Crystal & System & Theory & Remark & ΔM_spin of the FM slab upon adsorption [μB per molecule] \\
\hline
unmodified cobalt (0001) & ordered monolayer of the phosphonic acid C8H19O3P (R-PO(OH)2 → RPO3H* + ½ H2, R = octyl), molecules packed at 3.81 per nm², 1 to a cell & r2SCAN+rVV10 on rev-vdW-DF2 geometries & not checked against measurements; uncertain by about 0.2 μB & 0.4 \\